Calculated properties

| Crystal | Symmetry | Functional | Cs 5p PDOS per atom integrated over occupied states | Normalized first moment of the occupied Cs 5p projected density of states about the VBM [eV] | K 3p PDOS per atom integrated over occupied states | Normalized first moment of the occupied K 3p projected density of states about the VBM [eV] | Mo 4d PDOS per atom integrated over occupied states | Normalized first moment of the occupied Mo 4d projected density of states about the VBM [eV] |
|---|---|---|---|---|---|---|---|---|
| Mo3K2CsF12 | #166 | r2SCAN+U | 6.0 | -6.64 | 6.0 | -12.55 | 3.8 | -2.73 |